When Hf2ZrTiO8 (space group Imm2, orthorhombic) is calculated with MACE-MPA-0 (machine-learned potential), the volume per atom is 12.4 Å³/atom. When SbSeBr (space group P3m1) is calculated with rev-vdW-DF2, the calculated band-gap energy is 0.82 eV. In the lab, SbSeBr (SbSI type, Pnma) shows a band gap of 1.84 eV. We ran PBEsol on Na2YScSe3S (space group Pm, monoclinic) (remark: doubtful) and found that its conduction-band effective mass is 0.59 m₀. We ran HSE06 on MoAs (space group P-6m2) (-1% uniaxial strain along [0001]) and found that its calculated band-gap energy is 0.00 eV.